Simulation summary

We ran HSE06 on C on O's site next to Si on Ga's site in beta-Ga2O3 [C2/m] (in its lowest form at each charge) (remark: not checked against measurements) and found that its ΔEf (q = -1, EF = E_VBM) at a hydrostatic volume change ΔV/V0 = -1.5% is 62 meV, its ΔEf (q = -1, EF = E_VBM) at a hydrostatic volume change ΔV/V0 = +1.5% is -65 meV, its formation energy at -2% (001) biaxial strain relative to the unstrained crystal, charge state -1, Fermi level at the valence band maximum is 157 meV, its formation energy at +2% (001) biaxial strain relative to the unstrained crystal, charge state -1, Fermi level at the valence band maximum is -260 meV, its ΔEf (q = -1, EF = E_VBM) at -1% strain under uniaxial stress along [100] is 59 meV and its ΔEf (q = -1, EF = E_VBM) at +1% strain under uniaxial stress along [100] is -63 meV. When Fe on Co's site in fluorite-type CoSi2 [Fm-3m] is calculated with PBEsol (remark: not checked against measurements), the ΔE^f (hydrostatic, ΔV/V0 = -1.5%) is 12 meV, the ΔE^f (hydrostatic, ΔV/V0 = +1.5%) is -12 meV, the formation energy shift under -2% in-plane biaxial strain on (001) is 1 meV, the formation energy shift under +2% in-plane biaxial strain on (001) is -20 meV, the formation energy relative to the unstrained crystal at -1% strain under [100] uniaxial stress is 1 meV and the formation energy relative to the unstrained crystal at +1% strain under [100] uniaxial stress is -3 meV. When N on O's site next to a vacancy of O in monoclinic ZrO2 [P21/c] (in its lowest form at each charge) is calculated with HSE06 (remark: not checked against measurements), the ΔEf (q = -1, EF = E_VBM) at a hydrostatic volume change ΔV/V0 = -1.5% is 26 meV, the ΔEf (q = -1, EF = E_VBM) at a hydrostatic volume change ΔV/V0 = +1.5% is -14 meV, the formation energy at -2% (001) biaxial strain relative to the unstrained crystal, charge state -1, Fermi level at the valence band maximum is 144 meV, the formation energy at +2% (001) biaxial strain relative to the unstrained crystal, charge state -1, Fermi level at the valence band maximum is -122 meV, the ΔEf (q = -1, EF = E_VBM) at -1% strain under uniaxial stress along [100] is 54 meV and the ΔEf (q = -1, EF = E_VBM) at +1% strain under uniaxial stress along [100] is -54 meV. When the vacancy-tungsten pair (V_{In}–W_{In}) in InGaZnO₄ [P2/m] (no cation disorder, lowest-energy defect geometry at each charge) is calculated with HSE06 (remark: not checked against measurements), the change in defect formation energy at -1.5% volumetric strain under hydrostatic deformation, charge state 0 is 4 meV, the change in defect formation energy at +1.5% volumetric strain under hydrostatic deformation, charge state 0 is -21 meV, the E_form(ε_biax = -2%) − E_form(ε_biax = 0), (001) plane, q = 0 is -434 meV, the E_form(ε_biax = +2%) − E_form(ε_biax = 0), (001) plane, q = 0 is 300 meV, the ΔE^f (q = 0, σ ∥ [100], ε = -1%) is -53 meV and the ΔE^f (q = 0, σ ∥ [100], ε = +1%) is 42 meV. When silicon-site bismuth (Bi_{Si}) in β-Si₃N₄ (lowest-energy structure taken separately for each charge) is calculated with HSE06 (remark: not checked against measurements), the ΔEf (q = -1, EF = E_VBM) at a hydrostatic volume change ΔV/V0 = -1.5% is 252 meV, the ΔEf (q = -1, EF = E_VBM) at a hydrostatic volume change ΔV/V0 = +1.5% is -262 meV, the formation energy at -2% (001) biaxial strain relative to the unstrained crystal, charge state -1, Fermi level at the valence band maximum is 723 meV, the formation energy at +2% (001) biaxial strain relative to the unstrained crystal, charge state -1, Fermi level at the valence band maximum is -814 meV, the strain-induced shift in formation energy for the lowest-energy defect orientation, uniaxial stress along [100], -1% strain, q = -1, EF = E_VBM is -41 meV and the strain-induced shift in formation energy for the lowest-energy defect orientation, uniaxial stress along [100], +1% strain, q = -1, EF = E_VBM is -274 meV. We ran HSE06 on the oxygen vacancy (V_{O}) in cuprite (Cu₂O) (lowest-energy structure taken separately for each charge) (remark: not checked against measurements) and found that its change in defect formation energy at -1.5% volumetric strain under hydrostatic deformation, charge state 0 is -201 meV, its change in defect formation energy at +1.5% volumetric strain under hydrostatic deformation, charge state 0 is 186 meV, its E_form(ε_biax = -2%) − E_form(ε_biax = 0), (001) plane, q = 0 is -76 meV, its E_form(ε_biax = +2%) − E_form(ε_biax = 0), (001) plane, q = 0 is 72 meV, its ΔE^f (q = 0, σ ∥ [110], ε = -1%) is -11 meV and its ΔE^f (q = 0, σ ∥ [110], ε = +1%) is 13 meV. When the hydrogen-silicon pair (Hᵢ–Si_{In}) in CuAu-I ordered InGaAs₂ [P4̄m2] (ordered alloy, lowest-energy configuration for each charge state) is calculated with HSE06 (remark: not checked against measurements), the change in defect formation energy at -1.5% volumetric strain under hydrostatic deformation, charge state 0 is -77 meV, the change in defect formation energy at +1.5% volumetric strain under hydrostatic deformation, charge state 0 is 70 meV, the E_form(ε_biax = -2%) − E_form(ε_biax = 0), (001) plane, q = 0 is -94 meV, the E_form(ε_biax = +2%) − E_form(ε_biax = 0), (001) plane, q = 0 is 91 meV, the change in defect formation energy at -1% strain under uniaxial stress along [100] of the tetragonal cell for charge state 0, most favorable orientation is -28 meV and the change in defect formation energy at +1% strain under uniaxial stress along [100] of the tetragonal cell for charge state 0, most favorable orientation is 16 meV. We ran HSE06 on Al on Ti's site next to F on O's site in anatase TiO2 [I41/amd] (in its lowest form at each charge) (remark: not checked against measurements) and found that its change in defect formation energy at -1.5% volumetric strain under hydrostatic deformation, charge state 0 is -46 meV, its change in defect formation energy at +1.5% volumetric strain under hydrostatic deformation, charge state 0 is 38 meV, its E_form(ε_biax = -2%) − E_form(ε_biax = 0), (001) plane, q = 0 is -58 meV, its E_form(ε_biax = +2%) − E_form(ε_biax = 0), (001) plane, q = 0 is 1 meV, its formation energy at -1% strain under [100] uniaxial stress relative to the unstrained crystal, charge state 0, energetically most favourable orientation is -14 meV and its formation energy at +1% strain under [100] uniaxial stress relative to the unstrained crystal, charge state 0, energetically most favourable orientation is 1 meV. We ran HSE06 on the hydrogen-aluminum pair (Hᵢ–Al_{In}) in bixbyite In₂O₃ [Ia3̄] (lowest-energy structure taken separately for each charge) (remark: not checked against measurements) and found that its ΔEf (q = +1, EF = E_VBM) at a hydrostatic volume change ΔV/V0 = -1.5% is -133 meV, its ΔEf (q = +1, EF = E_VBM) at a hydrostatic volume change ΔV/V0 = +1.5% is 124 meV, its formation energy relative to the unstrained crystal at -2% biaxial strain in the (001) plane, most stable orientation, defect charge +1, Fermi energy at the valence band edge is -212 meV, its formation energy relative to the unstrained crystal at +2% biaxial strain in the (001) plane, most stable orientation, defect charge +1, Fermi energy at the valence band edge is 157 meV, its strain-induced shift in formation energy for the lowest-energy defect orientation, uniaxial stress along [110], -1% strain, q = +1, EF = E_VBM is -48 meV and its strain-induced shift in formation energy for the lowest-energy defect orientation, uniaxial stress along [110], +1% strain, q = +1, EF = E_VBM is 16 meV. We ran HSE06 on gallium-site boron (B_{Ga}) in cubic GaAs (lowest-energy structure taken separately for each charge) and found that its change in defect formation energy at -1.5% volumetric strain under hydrostatic deformation, charge state 0 is -156 meV, its change in defect formation energy at +1.5% volumetric strain under hydrostatic deformation, charge state 0 is 150 meV, its E_form(ε_biax = -2%) − E_form(ε_biax = 0), (001) plane, q = 0 is -240 meV, its E_form(ε_biax = +2%) − E_form(ε_biax = 0), (001) plane, q = 0 is 230 meV, its ΔE^f (q = 0, σ ∥ [110], ε = -1%) is -58 meV and its ΔE^f (q = 0, σ ∥ [110], ε = +1%) is 57 meV. When nitrogen-site silicon (Si_{N}) in rock-salt TiN [Fm3̄m] is calculated with PBEsol (remark: not checked against measurements), the ΔE^f (hydrostatic, ΔV/V0 = -1.5%) is 340 meV, the ΔE^f (hydrostatic, ΔV/V0 = +1.5%) is -332 meV, the formation energy shift under -2% in-plane biaxial strain on (001) is 764 meV, the formation energy shift under +2% in-plane biaxial strain on (001) is -669 meV, the formation energy relative to the unstrained crystal at -1% strain under [100] uniaxial stress is 156 meV and the formation energy relative to the unstrained crystal at +1% strain under [100] uniaxial stress is -143 meV. When nickel-site vanadium in NiSi₂ [Fm3̄m] is calculated with PBEsol (remark: not checked against measurements), the ΔE^f (hydrostatic, ΔV/V0 = -1.5%) is 37 meV, the ΔE^f (hydrostatic, ΔV/V0 = +1.5%) is -36 meV, the formation energy shift under -2% in-plane biaxial strain on (001) is 107 meV, the formation energy shift under +2% in-plane biaxial strain on (001) is 40 meV, the formation energy relative to the unstrained crystal at -1% strain under [100] uniaxial stress is 14 meV and the formation energy relative to the unstrained crystal at +1% strain under [100] uniaxial stress is 5 meV.